Computed values

Q: What does LAK give for CrMoO12W2 [No. 44] (remark: doubtful: it includes the strain energy of another functional's geometry)?
A: The energy of mixing from WMoO6 and WCrO6 in the Imma structure is 4.446 meV/atom.